Calculated properties

## Y5Ge4 [Cmce, No. 64], neutral missing germanium atom (v_Ge), 8d (0.2, 0, 0), Ge-rich chemical potentials
r2SCAN meta-GGA results
formation energy before geometry optimization: 2.70 eV

## Ba2GeTe2Se2 [P21/m], Te on Se's site, in the growth that favours it most
r2SCAN+rVV10 with HSE06 band edges results
defect formation energy with EF halfway between the VBM and CBM: 0.38 eV

## MoS2 [P6_3/mmc, No. 194]
r2SCAN+rVV10 results
E_vac − E_CBM (monolayer): 4.39 eV
monolayer thickness between outermost atomic centers: 3.11 angstrom
layer strain upon isolation from the bulk: 0.0 %
layer-to-layer distance in the crystal: 6.78 angstrom
closest interlayer contact distance: 3.67 angstrom

## CaWO4 [P2/c], (11-1) surface, ending in O over O and O, from the bulk band edges
HSE06 hybrid DFT results
VBM depth below vacuum: 8.52 eV

## C14 Laves phase MgZn2, neutral missing zinc atom (v_Zn), 6h position, fractional coordinates 0.83, 0.66, 0.25, under zinc-rich conditions
r2SCAN meta-GGA results
formation energy before geometry optimization: 0.75 eV

## InV2O5(1 0 0) surface [Cmcm, No. 63], terminated by InV2O5 over InV2O5
r2SCAN meta-GGA results
WF: 4.16 eV

## HfZrO4 [Pc], F on O's site next to Sr on Hf's site, an ordered alloy
r2SCAN meta-GGA results
remark: the host may rearrange around F_O–Sr_Hf(+1)
(+/-) charge transition level above the VBM: 0.22 eV

## YMgScSe4 [Imma], (001) surface, ending in half a plane of Mg over 2 Se, from the bulk band edges
r2SCAN+rVV10 results
CBM depth below vacuum: 3.90 eV

## orthorhombic YF3, Al_i diffusion, charge state +1
HSE06 hybrid DFT results
Em along [0 1 0]: 0.76 eV

## beta-Ga2O3, complex of sulfur incorporated on the oxygen sublattice and titanium incorporated on the gallium sublattice (S_O–Ti_Ga)
HSE06 hybrid DFT results
remark: S_O–Ti_Ga(+5) may not be converged; S_O(+4) may not be converged; the host may rearrange around S_O(+4)
binding energy (Fermi level at the host's own trapped hole's level, positive = bound): -1.28 eV

## CaGe4O9 [C2], Cl on O's site, site 4c at 0.22 0.67 0.4
r2SCAN with HSE06 band edges results
number of unpaired electrons (q = +1): 0.00
number of unpaired electrons (q = 0): 1
number of unpaired electrons (q = -1): 0.00

## MgTi3N4 [Cmmm], (201) surface, ending in MgTi3N4 over MgTi3N4
r2SCAN meta-GGA results
WF: 2.78 eV

## BaMn3(P2O7)2(1 0 0) surface [P2_1/c, No. 14], terminated by half a layer of MnO2 over O, from the bulk band edges
r2SCAN+U results
CBM depth below vacuum: 2.88 eV

## CaAgScS3 [P2_1/m, No. 11], antisite silver on the calcium sublattice (Ag_Ca), at the allowed chemical potentials that minimize its formation energy
r2SCAN with HSE06 band edges results
defect formation energy with EF halfway between the VBM and CBM: -0.05 eV

## cristobalite-like GeSe2 [I-42d], As on Se's site
r2SCAN+rVV10 with HSE06 band edges results
number of unpaired electrons (q = +1): 0.00
number of unpaired electrons (q = 0): 1
number of unpaired electrons (q = -1): 0.00

## Sc2SiS(0 1 0) surface [Cmcm, No. 63], terminated by S over Sc
r2SCAN meta-GGA results
surface energy: 0.55 J/m^2

## Cu2WO4 [P-1], Zn on Cu's site, site 2i at 0.22 0.7 0.4, in the growth that favours it most
r2SCAN with HSE06 band edges results
defect formation energy with EF halfway between the VBM and CBM: 1.33 eV

## tetragonal Na3PS4(1 0 0) surface, terminated by S over S and Na3P
r2SCAN meta-GGA results
perpendicular relaxation of the outermost sulfur atoms away from the slab's central plane: -0.03 angstrom

## C6H12N2NiO6(0 0 1) surface [P2_1, No. 4], terminated by H over OH2 (out of CONH3), C (out of CH), COH, H (out of CH), CNH (out of CONH3) and O
r2SCAN+U+rVV10 results
tensile surface stress τ averaged over in-plane directions: 0.1 N/m

## BiScSe3 [P2_1/m, No. 11]
r2SCAN+rVV10 results
convex hull distance ΔE_hull: 35 meV/atom
cohesive energy of the solid: 4.15 eV/atom
ρ_calc: 5.95 g/cm3
DFT+SOC formation energy: -1.118 eV/atom

## Ti3GaC2 [P63/mmc], (10-10) surface, ending in half a plane of TiGa over TiC
r2SCAN meta-GGA results
perpendicular relaxation of the outermost titanium atoms away from the slab's central plane: -0.23 angstrom
perpendicular relaxation of the outermost gallium atoms away from the slab's central plane: -0.28 angstrom

## BaSi2O2N2 [Pbcn, No. 60], aluminum incorporated on the silicon sublattice (Al_Si)
r2SCAN with HSE06 band edges results
remark: further charges may be stable
number of unpaired electrons (q = 0): 1
number of unpaired electrons (q = -1): 0.00

## bcc Ta, dilute Ca impurity
r2SCAN meta-GGA results
remark: it replaces Ta
heat of solution with respect to the pure elemental solute: 3.31 eV
E_sol at the solubility limit: 3.31 eV
volume change ΔV: 8.5 Å³ per solute atom
vacancy–solute binding energy at the most strongly binding neighbor site: 0.99 eV

## WMo3S8 [P-6m2], S vacancy, site 2h at 1/3 2/3 0.44
r2SCAN+rVV10 with HSE06 band edges results
zero-phonon line (ZPL) for hole capture at q = -1: 0.94 eV
structural relaxation energy after a defect of charge -1 captures a hole: 0.06 eV
free-to-bound emission peak (radiative hole capture, initial q = -1): 0.89 eV
emission FWHM at 300 K for hole capture in charge state -1: 0.13 eV

## 6H-perovskite Ba3CaSb2O9(0 0 1) surface, terminated by half a layer of Ca over O
r2SCAN meta-GGA results
surface energy: 1.09 J/m^2

## AgCuCdSiTe4 [I-4, No. 82], fluorine incorporated on the tellurium sublattice (F_Te), at the allowed chemical potentials that minimize its formation energy
r2SCAN+rVV10 with HSE06 band edges results
remark: further charges may be stable
E_f(q = +1, EF = E_VBM): 1.37 eV
E_f(q = -1, EF = E_VBM): 3.60 eV

## KIrF6(11-20) surface [R-3, No. 148], terminated by F over F, F and KIr
r2SCAN meta-GGA results
surface energy: 0.12 J/m^2

## ordered Rb0.5Na0.5Li3SiO4(1 0 0) surface [C2/m, No. 12], terminated by Rb over 2 O, from the bulk band edges
r2SCAN meta-GGA results
CBM depth below vacuum: -1.62 eV

## wurtzite AlN, vacancy-mediated silicon diffusion on the aluminum sublattice, charge state -2
CCSD(T) embedded in RPA+ results
remark: this method missed its lab check
(0 0 1) in-plane migration barrier: 3.31 eV

## ordered Hf0.125Ti0.875N [Fm-3m, No. 225], dilute Al impurity
r2SCAN meta-GGA results
remark: it replaces Hf
E_sol at the solubility limit: 0.79 eV
volume change ΔV: -6.6 Å³ per solute atom

## CaMnP2O7(1 1 0) surface [P-1, No. 2], terminated by 2 O over Mn
r2SCAN+U results
surface energy: 0.44 J/m^2

## TaNi3Pt4 [I4/mmm], (114) surface, ending in TaNi3Pt4 over TaNi3Pt4
r2SCAN meta-GGA results
perpendicular relaxation of the outermost nickel atoms away from the slab's central plane: -0.04 angstrom
perpendicular relaxation of the outermost tantalum atoms away from the slab's central plane: -0.14 angstrom